compound	case	method	remark	binding energy of occupied level 8, counted from the highest, with levels of like energy grouped [eV]	binding energy of occupied level 9, counted from the highest, with levels of like energy grouped [eV]	binding energy of occupied level 10, counted from the highest, with levels of like energy grouped [eV]	binding energy of occupied level 11, counted from the highest, with levels of like energy grouped [eV]	binding energy of occupied level 12, counted from the highest, with levels of like energy grouped [eV]	binding energy of occupied level 13, counted from the highest, with levels of like energy grouped [eV]
gaseous InCl2(Me-amd)	name: dichloro(N,N'-dimethylacetamidinato)indium	G0W0@ωB97X-D3(BJ)//ωB97X-D3(BJ)	not checked against measurements	14.4	14.7	15.0	15.4	16.3	17.0
gaseous Sb(OEt)3	name: triethoxoantimony	G0W0@ωB97X-D3(BJ)//ωB97X-D3(BJ)	not checked against measurements	13.5	13.9	14.1	14.5	15.6	15.8
gaseous AlMe2(hfac)	name: (hexafluoroacetylacetonato)dimethylaluminium	G0W0@ωB97X-D3(BJ)//ωB97X-D3(BJ)	not checked against measurements	14.9	15.6	15.8	16.5	16.7	17.4
gaseous GaCl2(SMe)	name: dichloro(methanethiolato)gallium	G0W0@ωB97X-D3(BJ)//ωB97X-D3(BJ)	not checked against measurements	15.4	16.0	20.9	24.6	24.7	25.3